Computed values

[r2SCAN+rVV10] monoclinic Tl2BiNpS4 in P2/m, No. 10: band centre from the valence band top (filled shells, Tl 6s) = -5.35 eV, band centre from the valence band top (filled shells, Bi 6s) = -11.06 eV
[r2SCAN+rVV10] monoclinic K2CeBiTe4 in P2/m, No. 10: band centre from the valence band top (filled shells, Bi 6s) = -11.13 eV, electrons per atom (filled shells, Bi 6p) = 2.4, electrons per atom (filled shells, Te 5s) = 1.8, band centre from the valence band top (filled shells, Te 5s) = -10.61 eV, electrons per atom (filled shells, Te 5p) = 4.7, band centre from the valence band top (filled shells, Te 5p) = -2.11 eV
[r2SCAN+rVV10] orthorhombic KAuPuSe3 in Cmcm, No. 63: band centre from the valence band top (filled shells, Pu 5f) = -1.43 eV, electrons per atom (filled shells, Se 4p) = 4.5, band centre from the valence band top (filled shells, Se 4p) = -2.50 eV
[DFT-r2SCAN] tetragonal Ba5Si2Bi in I4/mcm, No. 140: band centre from the valence band top (filled shells, Ba 5p) = -14.32 eV, band centre from the valence band top (filled shells, Si 3p) = -1.45 eV, band centre from the valence band top (filled shells, Bi 6s) = -10.45 eV
[r2SCAN+rVV10] monoclinic KMgPaTe3 in P21/m, No. 11: band centre from the valence band top (filled shells, K 3p) = -15.16 eV, band centre from the valence band top (filled shells, Pa 5f) = -0.87 eV, band centre from the valence band top (filled shells, Te 5s) = -11.52 eV, band centre from the valence band top (filled shells, Te 5p) = -3.08 eV
[r2SCAN+rVV10] trigonal CsCeTeSe in P-3m1, No. 164: band centre from the valence band top (filled shells, Te 5s) = -10.66 eV, electrons per atom (filled shells, Te 5p) = 4.8, band centre from the valence band top (filled shells, Te 5p) = -2.14 eV, electrons per atom (filled shells, Se 4p) = 4.8, band centre from the valence band top (filled shells, Se 4p) = -2.57 eV
[DFT-r2SCAN] monoclinic Sr6Ge2N in P21/c, No. 14: band centre from the valence band top (filled shells, Ge 4s) = -7.01 eV, band centre from the valence band top (filled shells, Ge 4p) = -0.67 eV, band centre from the valence band top (filled shells, N 2p) = -1.68 eV
[r2SCAN+rVV10] rhombohedral Rb2HgNbBr6 in R-3m, No. 166: band centre from the valence band top (filled shells, Br 4p) = -3.27 eV
[r2SCAN+rVV10] monoclinic Cs2Li2US4 in C2/m, No. 12: band centre from the valence band top (filled shells, S 3p) = -2.63 eV
[DFT-r2SCAN] orthorhombic BaPdPu2S4 in Cmcm, No. 63: band centre from the valence band top (filled shells, Pu 5f) = -0.93 eV, band centre from the valence band top (filled shells, S 3p) = -3.70 eV
[r2SCAN+rVV10] NpHBr2 in P63/mmc: band centre from the valence band top (filled shells, Br 4p) = -3.62 eV
[DFT-r2SCAN] cubic In7IrTaO8 in F-43m, No. 216: band centre from the valence band top (filled shells, Ta 5d) = -7.17 eV, band centre from the valence band top (filled shells, O 2p) = -5.65 eV